DFT results

Compound	Space group	Case	Method	Remark	Result
MnPtSb	-	thin (110)-oriented layer, ~11 Å thick, outermost Mn replaced by Sc	PBE	-	DOS near E_F (about ±0.2 eV) 0.327 states/eV per atom; spin polarization near the Fermi level 53.44 %; highest spin magnetic moment among all atomic sites 3.838 μB
Li2Sr2CTe	Pmn21	(100) surface, 8.2 Å film	PBE+D3(BJ)	-	CBM depth below vacuum 1.19 eV
NaLiCu2O2	Immm	-	r2SCAN	-	electron effective mass 0.77 m₀
TaIrSi(0 1 0) surface	Pnma	5.7 Å thick layer	optB88-vdW	doubtful: it includes the strain energy of another functional's geometry	γ_surf 2.93 J/m^2